{"compound": "diffusion of B_i along the (110) twin interface in NiSi (MnP type)", "method": "DFT-r2SCAN", "remark": "not checked against measurements; the defect's lowest form includes an antisite, and might come apart; some host atoms leave their sites in the lowest form", "point-defect segregation energy from bulk NiSi (negative if exothermic) [eV]": -0.56}